Calculated properties

Within r²SCAN, hexagonal Mn2ZnC in P6_3/mmc is found to have a states at the Fermi level of 0.35 per eV per atom.